DFT results

aqueous oxidation of the Si-H bond of SiH(SiH3)2-H (a cluster model of silicon) by H2O2 with HCl, 3 additional explicit water molecules, 1 M preassociated etchant, single-step oxidation
functional: ωB97M-V/SMD//B3LYP-D4
remark: this method missed its lab check; probably too high, as this functional overestimates saddles with a long O-O bond
Gibbs energy of the transition state relative to the separated reactants (Si-O forms, H-O forms, Si-H breaks, O-O breaks and H transfer, 25 °C): 140.3 kJ/mol